1. Ce2 La1 O6 Y1 in No. 156: DFT-r2SCAN (remark: the magnetic order is undecided) total magnetic moment per atom 0.00 μB per atom
2. defect chalcopyrite cadmium gallium telluride: DFT-r2SCAN electronic contribution to the dielectric constant from r2SCAN 8.52
3. K5TiVOF12 in Cm: DFT-r2SCAN volume per atom 16.8 Å³ per atom
4. B1 C1 Cr2 in No. 63: DFT-r2SCAN ρ 6.15 g cm⁻³, E_coh 5.40 eV per atom, D(E_F) 0.481 per eV per atom
5. Co12 N3 Pd4 in No. 139: DFT-r2SCAN enthalpy of formation 0.01 eV per atom
6. Fe4 Nb1 Zr1 in No. 216, double counting: fixed, bands: r2scan, kelvin: 600: r2SCAN+DMFT at 600 K with a fixed double counting, paramagnetic DMFT bandgap E_g in the PM phase 0.0 eV, maximum single-axis long-lived local moment of the paramagnetic phase from DMFT 0.73 μB, largest unscreened (instantaneous) local moment along one axis within DMFT 1.95 μB
7. Co2 Cr1 Si1 in No. 225: DFT-r2SCAN volume per atom 10.9 Å³ per atom
8. Co2 La1 Ni8 Th1 in No. 191: DFT-PBEsol largest atom-resolved magnetic moment 1.15 μB, magnetisation μ_0M 0.30 T, spin polarization ratio at the Fermi energy (absolute value) 38 %, energy change from FM to the most stable non-FM ordering 13 meV per magnetic atom
9. Cd1 I2 O2 Sr2 in No. 14: r2SCAN+rVV10 ρ 5.43 g cm⁻³, formation energy with respect to competing phases 38 meV/atom, E_coh 4.07 eV per atom
10. Co1 Cu2 O2 in No. 66, start: HSE06: spin-polarised G0W0@HSE06 (with r2SCAN+U's spin-orbit coupling added) G0W0(HSE06) quasiparticle gap including SOC 3.03 eV, conduction-band-edge exchange splitting ΔE_ex (G₀W₀/HSE06 + SOC) 0.00 eV, energy of the lowest unoccupied d state above the CBM (G0W0 on HSE06, with SOC) 0.00 eV
11. Ag1 As4 Ga1 Ge2 in No. 82: r2SCAN with spin-orbit coupling electronic band gap (r2SCAN meta-GGA, SOC included) 0.00 eV
12. LiNbO3-type ZnSnO3 in R3c: DFT-r2SCAN total magnetic moment per atom 0.00 μB per atom
13. ZnGeSb2 in P21/c: r2SCAN+rVV10 ρ 6.05 g cm⁻³, formation energy with respect to competing phases 159 meV/atom, E_coh 2.70 eV per atom, D(E_F) 0.27 per eV per atom
14. Mg2CoO4 in P4122, bands: r2scan, kelvin: 600: r2SCAN+DMFT on the frontier bands at 600 K instantaneous local magnetic moment along one axis from DMFT on the frontier bands 1.02 μB
15. Fe1 Ga2 Sn1 in No. 129: DFT-r2SCAN (remark: the magnetic order is undecided) total magnetic moment per atom 0.60 μB per atom
16. B4 Lu2 O9 in No. 7: DD-r2SCANH with spin-orbit coupling offset of the lowest direct gap above the band gap computed with DD-r²SCANH 0.00 eV